Simulation summary

[Hg(NH3)(H2O)5]²⁺ complex in water, distorted octahedral, singlet; ωB97M-V/SMD//B3LYP-D4 with no outer waters; mercury–ammonia Wiberg bond order: 0.36; WBI_min(Hg–OH2): 0.06; maximum Hg–OH₂ Wiberg bond index: 0.17